1. Sc₄BN₅ in P2₁/c: r²SCAN formation energy per atom -1.95 eV per atom
2. Y2IrSe5 in Cm: r²SCAN+rVV10 formation energy per atom -1.47 eV per atom
3. Pr₂B₄O₈ICl in P1̄: HSE06 (remark: 4f levels left out) calculated lowest direct bandgap 3.94 eV
4. SrZr₂VN₅ in Cmc2₁: r²SCAN formation energy per atom -1.44 eV per atom
5. Al₃BC₃ in P6₃/mmc: HSE06 under pressure (with r²SCAN's cells and pressures) change in the lowest direct HSE06 energy gap per unit volumetric strain -0.38 eV
6. Ag₂BeF₆ in P2/c: HSE06 calculated lowest direct bandgap 3.11 eV
7. V4Mo9N14 in P63/m: r²SCAN mean atomic volume 9.8 A^3/atom
8. FePd₂ in I4/mmm: r²SCAN mean atomic volume 14.3 A^3/atom